Simulation summary

At the DFT (PBE) level, the (010) surface of Au2O3 in Fdd2 (12.8 Å film) (remark: doubtful: it includes the strain energy of another functional's geometry) shows a specific surface energy of 1.32 J m-2.
According to DFT (PBE), the (110) surface of ZnTe in F-43m (13.1 Å film) has a specific surface energy of 0.24 J m-2. Experimentally, it has a surface energy of 0.56 J/m² ((110) face, fracture energy, fracture experiments).
At the DFT (PBE) level, a (101̄0) slab of NiFe in R3̄m (5.1 Å film) shows a specific surface energy of 2.23 J m-2.
According to DFT (PBE), a (112̄0) slab of Sr₂Cl₂BrI in R3m (9.6 Å film) has a specific surface energy of 0.16 J m-2.
At the DFT (PBEsol) level, a (010) slab of RhCo₄ in Immm (5.2 Å film) shows a specific surface energy of 2.88 J m-2.
At the DFT (PBE) level, the (11-20) surface of ScTe2Sb3Se in R3m (10.4 Å film) shows a specific surface energy of 0.14 J m-2.
According to SevenNet-0 (machine-learned potential), a (110) slab of B2 CoFe (7.9 Å film) has a specific surface energy of 1.96 J m-2.
At the DFT (PBE) level, the (010) surface of C54 TiGe2 in Fddd (10.8 Å film) shows a specific surface energy of 1.28 J m-2.
At the SevenNet-l3i5 (machine-learned potential) level, the (11-20) surface of V2CO in R-3m (7.3 Å film) shows a specific surface energy of 2.12 J m-2.
At the DFT (PBE) level, a (112̄0) slab of TaSiC₂ in P3m1 (8.0 Å film) shows a specific surface energy of 1.83 J m-2.
At the DFT-LDA level, a (101̄0) slab of wurtzite magnesium telluride (15.8 Å film) (remark: doubtful: it includes the strain energy of another functional's geometry) shows a specific surface energy of 0.38 J m-2.
According to DFT (PBE), a (100) slab of Ca₃Hg₂ in P4/mbm (16.7 Å film) (remark: doubtful: it includes the strain energy of another functional's geometry) has a specific surface energy of 0.71 J m-2.
According to SevenNet-l3i5 (machine-learned potential), a (101̄0) slab of FeSi (iron monosilicide) in P6₃/mmc (4.8 Å film) has a specific surface energy of 1.81 J m-2.
At the rSCAN level, a (010) slab of löllingite (iron diarsenide) (17.6 Å film) (remark: doubtful: it includes the strain energy of another functional's geometry) shows a specific surface energy of 1.40 J m-2.
According to DFT (PBE), the (001) surface of ZrRuP in Pnma (10.9 Å film) (remark: doubtful: it includes the strain energy of another functional's geometry) has a specific surface energy of 2.41 J m-2.
At the PET-OMAD-S (machine-learned potential) level, a (111) slab of α-AuTi₃ (13.9 Å film) shows a specific surface energy of 1.88 J m-2.
According to PET-MAD-S 1.6 (machine-learned potential), a (100) slab of Ru₂Cu₃Al₅ in C2/m (6.1 Å film) has a specific surface energy of 2.30 J m-2.
At the rigid-ion Morse (force field) level, the (0001) surface of α-quartz GeO2 in P3221 (15.2 Å film) shows a specific surface energy of 1.17 J m-2.
According to DFT (PBEsol), a (110) slab of Fe (iron) in Fm3̄m (8.4 Å film) (remark: doubtful) has a specific surface energy of 3.65 J m-2. In experiments on Fe (α (bcc), Im-3m), the mean surface energy is 2.2 J/m².
At the DFT (PBEsol) level, the (010) surface of Nb2AsP in Pc (14.3 Å film) shows a specific surface energy of 2.18 J m-2.
At the SevenNet-0 (machine-learned potential) level, a (112̄0) slab of WTiC₂ in P6̄m2 (5.4 Å film) shows a specific surface energy of 1.99 J m-2.
At the SCAN level, the (001) surface of alpha-cristobalite SiO2 in P41212 (7.1 Å film) (remark: doubtful: it includes the strain energy of another functional's geometry) shows a specific surface energy of 2.18 J m-2. As measured, SiO2 (phase not stated) has a mean surface energy of 0.287 J/m² (surface free energy in vacuo).
At the DFT (PBEsol) level, a (100) slab of CrTaO₄ (chromium tantalate) in Pmn2₁ (7.6 Å film) shows a specific surface energy of 1.43 J m-2.
According to rigid-ion Morse (force field), a (100) slab of t-zirconia (3.6 Å film) (remark: doubtful) has a specific surface energy of 2.16 J m-2. In the lab, ZrO2 (tetragonal, P42/nmc) shows a mean surface energy of 0.9 J/m² (powder, nanostructure, surface enthalpy, nanocrystalline, area from XRD crystallite size, oxide melt solution calorimetry).